Simulation summary

AlH3(N(CH3)3) adsorbate on the Al/Ir-terminated (110) surface of IrAl was studied in rev-vdW-DF2, where its minimum adsorbate–surface Al–Ir distance equals 2.51 Å, its d_min(Al_ads-Al_surf) equals 2.91 Å, its minimum adsorbate–surface H–Ir distance equals 1.65 Å, its internal Al-N bond length of the adsorbate equals 2.08 Å, its internal C-N bond length of the adsorbate equals 1.49 Å and its maximum Al–H bond distance in the adsorbate equals 2.01 Å.
Within r2SCAN+rVV10, AlMeCl2 adsorbed on bare Ir(111) (coverage 0.98 per nm², intact) is found to have a shortest Al-Ir bond length between adsorbate and surface of 2.44 Å, a shortest Cl-Ir bond length between adsorbate and surface of 2.49 Å, a shortest C-Ir bond length between adsorbate and surface of 2.18 Å, a largest Al-C bond length change, adsorbed minus free molecule of 0.344 Å, a largest Al-Cl bond length change, adsorbed minus free molecule of 0.153 Å and a largest C-H bond length change, adsorbed minus free molecule of 0.016 Å.